Simulation summary

1. BH decomposition (BH* → B* + H*) over Cl-modified Mo(110) with 8.9 Cl adatoms per nm², simulation cell of 1.12 nm² in the surface plane: harmonic transition-state theory on rev-vdW-DF2 (remark: this method missed its lab check on clean surfaces' barriers; the barrier may be too high, as the path starts above the reactants' lowest state; the layer rearranges into a higher form than its reference, and a lower one may exist) log10 k_fwd (s⁻¹) at 200 °C 2.4, log10 k_fwd (s⁻¹) at 300 °C 4.2, log10 k_fwd (s⁻¹) at 400 °C 5.5
2. amidine formation on Ru(10-11) via Me-amd(ad) + CH3OH(ad) → HMe-amd(ad) + CH3O(ad), HMe-amd: N,N'-dimethylacetamidine, Me-amd: N,N'-dimethylacetamidinate: harmonic transition-state theory on optB88-vdW//rev-vdW-DF2 (remark: the same calculation in rev-vdW-DF2 missed its lab check on barriers) log10(kf/s⁻¹) at 200 °C, per site at unit coverages 9.3, log10(kf/s⁻¹) at 300 °C, per site at unit coverages 9.8, log10(kf/s⁻¹) at 400 °C, per site at unit coverages 10.1, log10 of the reverse rate coefficient in s⁻¹ per surface site at 300 °C, for unit coverages of the reacting species 7.0